| Compound | Space group | Functional | Result |
|---|---|---|---|
| Cs2TaI2Cl4 | I4/mmm | r2SCAN+rVV10 shifted to the HSE06 gap | refractive index at 589 nm (E ⊥ c) 1.82; refractive index nc at 589 nm 1.89 |
| orthorhombic CeGdS3 | Pnma | r2SCAN shifted to the HSE06 gap | real part of the refractive index for E ∥ a at 589 nm 2.70; real part of the refractive index for E ∥ b at 589 nm 2.56; refractive index nc at 589 nm 2.68 |
| Ho4TiO4Se4 | C2/m | r2SCAN shifted to the HSE06 gap | real part of the refractive index for E ∥ b at 589 nm 1.93; refractive index n for 589 nm light polarised at 8° to the c axis 2.55; n (λ = 589 nm, E nearly ⊥ bc) 2.62 |
| Cs3CuMn2Cl9 | C2/m | r2SCAN+U+rVV10 shifted to the HSE06 gap | refractive index n for 589 nm light polarised at 15° to the c axis 1.86; refractive index for 589 nm light polarised at an angle of 12° to the a-axis 2.27; real part of the refractive index for E ∥ b at 589 nm 3.36 |
| orthorhombic ordered ScSI0.5Br0.5 | Pmm2 | r2SCAN+rVV10 shifted to the HSE06 gap | real part of the refractive index for E ∥ a at 589 nm 2.60; real part of the refractive index for E ∥ b at 589 nm 2.54; refractive index nc at 589 nm 2.40 |
| TlAgCrCl6 | C2 | r2SCAN+U+rVV10 shifted to the HSE06 gap | refractive index nc at 589 nm 1.94; index of refraction for 589 nm light polarized perpendicular to the bc-plane 2.36; real part of the refractive index for E ∥ b at 589 nm 2.71 |
| tetragonal Rb2NaCmF6 | I4/m | r2SCAN shifted to the HSE06 gap | refractive index at 589 nm (E ⊥ c) 1.47; refractive index nc at 589 nm 1.48 |
| rhombohedral ordered CaTe0.5S0.5 | R-3m | r2SCAN+rVV10 shifted to the HSE06 gap | refractive index at 589 nm (E ⊥ c) 2.47; refractive index nc at 589 nm 2.46 |